Calculated properties

ωB97M-V//r2SCAN+rVV10 run on OH-terminated amorphous HfO2 (6.7 OH nm⁻²), reaction [C4H7O2]* + HfCl4 → Cl* + [C4H7O2]HfCl3* at a full inhibitor layer of butanoic acid (bound by nPrCOOH + OH* → C4H7O2* + H2O; 5.0 per nm²), 1.19 nm² cell (remark: not checked against measurements; in the adsorbed product the ligand only bridges to the surface; one patch of a glass that a learned potential made) finished: reaction energy to the adsorbed products, relative to the separated reactants = -0.43 eV